Simulation summary

1. Ba2SrCl6 (No. 139): HSE06 calculated least direct gap 6.75 eV
2. Na2BaUOS4 (Imm2): HSE06 calculated least direct gap 2.01 eV
3. RbOCN (No. 8): r2SCAN+rVV10 calculated least direct gap 5.10 eV
4. Na3Nb3O6(BO3)2 (No. 189): HSE06 calculated least direct gap 3.44 eV
5. BiAl2Te2 (No. 164): HSE06 calculated least direct gap 0.78 eV
6. WO3 (No. 107): HSE06 calculated least direct gap 3.04 eV [measured: WO3 (P21/c): smallest direct gap 3.5 eV (direct optical gap, photoelectrochemical)]
7. KGe5As5P2 (No. 14): HSE06 calculated least direct gap 1.59 eV
8. Cu3AuTiSe4 (No. 215): HSE06 calculated least direct gap 1.96 eV
9. LuCuS2 (R3m): HSE06 calculated least direct gap 3.19 eV
10. Pb2ZnMoO6 (No. 160): HSE06 calculated least direct gap 3.36 eV
11. GeBrF (No. 19): HSE06 calculated least direct gap 4.37 eV
12. Na3PbSb3Te7 (No. 146): HSE06 calculated least direct gap 1.36 eV
13. Cu2MgTe2 (No. 164): HSE06 calculated least direct gap 1.91 eV
14. ferrielectric CuInP2S6: HSE06 calculated least direct gap 2.69 eV
15. Cd2SbP2I (No. 15): HSE06 calculated least direct gap 2.31 eV
16. LiBeBr3 (No. 15): r2SCAN+rVV10 calculated least direct gap 5.50 eV